Calculated properties

## HfMnSn2 [Pbam, no. 55]
r²SCAN results
heat of formation: -0.21 eV/atom

## NbMnAuSnSi [Pmc2_1, no. 26]
r²SCAN results
heat of formation: -0.28 eV/atom

## Zn3MoO6 [R3, no. 146]
r²SCAN results
heat of formation: -1.78 eV/atom

## Na6Cd2O2(O2)3 [R3m, no. 160]
r²SCAN+rVV10 results
heat of formation: -1.20 eV/atom

## NiIr2O5 [Pmn2_1, no. 31]
r²SCAN+U results
heat of formation: -1.05 eV/atom

## MgPo [F-43m, no. 216]
r²SCAN+rVV10 results
heat of formation: -0.73 eV/atom

## MoSbO5 [P21/c], no spin
r²SCAN+rVV10 results
heat of formation: -1.78 eV/atom

## Hg3BeS4 [P2/c, no. 13]
r²SCAN+rVV10 results
heat of formation: -0.40 eV/atom

## inverse spinel CuCo2O4 [Imma, no. 74]
r²SCAN+U results
heat of formation: -1.06 eV/atom

## FeGaB [Cmmm]
r²SCAN results
heat of formation: -0.15 eV/atom

## SrTcO3 [Cmc2_1, no. 36]
r²SCAN results
heat of formation: -2.38 eV/atom

## Ca6TcO8 [Fm-3m]
r²SCAN results
heat of formation: -2.95 eV/atom

## K3AlGe2Ta4O17 [C2/m, no. 12]
r²SCAN results
heat of formation: -2.73 eV/atom

## Cu6WO6F6 [R-3, no. 148]
r²SCAN results
heat of formation: -1.52 eV/atom

## NaGaCr2O4 [P3m1, no. 156]
r²SCAN+U results
heat of formation: -2.06 eV/atom

## BiSbPo2Te [P2_1/m, no. 11]
r²SCAN+rVV10 results
heat of formation: -0.15 eV/atom

## VO2 [P4/nmm, no. 129]
r²SCAN+U results
heat of formation: -2.34 eV/atom
experiment: VO2 (monoclinic, P21/c): formation enthalpy = -718 kJ/mol (298 K)

## Cr2Zn [P-3m1]
r²SCAN results
heat of formation: 0.11 eV/atom

## orthorhombic MnNiSi
r²SCAN results
heat of formation: -0.53 eV/atom

## Si2CO6 [I4_1/amd, no. 141]
r²SCAN+rVV10 results
heat of formation: -2.48 eV/atom

## NiFeAl2S5 [P63mc]
r²SCAN+rVV10 results
heat of formation: -0.89 eV/atom

## ZrAuAl [F-43m]
r²SCAN results
heat of formation: -0.66 eV/atom

## NiBe2 [P-3m1]
PBEsol results
heat of formation: -0.33 eV/atom

## Y2ScZrO5N [P-6m2]
r²SCAN results
heat of formation: -3.48 eV/atom

## Mn2Pd5Au5 [C2/m, no. 12]
r²SCAN results
heat of formation: -0.30 eV/atom

## Cs2MgAu4 [Pnma]
r²SCAN results
heat of formation: -0.32 eV/atom

## ZrNiSi [Pnma]
r²SCAN results
heat of formation: -0.94 eV/atom

## FePd2Te2 [P2_1/m, no. 11]
r²SCAN results
heat of formation: -0.26 eV/atom

## YRh2PdPt4Al4 [I4/mmm, no. 139]
r²SCAN results
heat of formation: -1.14 eV/atom

## RuWO6 [P2_1, no. 4]
r²SCAN+rVV10 results
heat of formation: -1.56 eV/atom

## Ag2GaAlS4 [I-4, no. 82]
HSE06 results
heat of formation: -0.77 eV/atom

## Cu3ScIr2O6 [P6_3/mcm, no. 193]
r²SCAN results
heat of formation: -1.24 eV/atom